First-principles data

## Si(100)-(2×1), with one OH and one H on each dimer, and every OH on the same side of the row, band of the torsion of OH bonded to Si (one mode per cell) at the reacting site before the step O-H* + O-MoO2Cl* → (O)2MoO2* + HCl (earlier: MoO2Cl2 binds at O-H and loses Cl as HCl), 1.2 nm² cell
rev-vdW-DF2 results
harmonic wavenumber: 555 cm-1

## fluorinated monoclinic HfO2(-111) with a surface F density of 18.3 × 10¹⁴ cm⁻², N atom (bonded to 2 C and Si, and to Hf of the surface; one of 2 alike) of intact adsorbed SiH(NMe2)3, coverage 0.76 per nm²
HSE06 ΔSCF on r2SCAN+rVV10 geometries results
remark: its lab check passed, but had no case like this; the surface is metastable, as it has a lower form; a bond of the surface opens
core-level N 1s binding energy (from the vacuum level of the adsorbate-free surface, calibrated to one measured line): 406.75 eV

## cubic CdS (F-43m), Li_i
r2SCAN results
Bader charge of the Li atom (defect charge +1): 0.89 e

## monoclinic ZrO2 (P21/c), Tc_Zr, net spin 1 μB at charge +2 and 2 μB at charge +1
HISS results
remark: such values missed their lab check
vertical emission energy if radiative (electron capture at charge +2): 3.67 eV
vertical photoionization energy (electron release from charge +1): 5.86 eV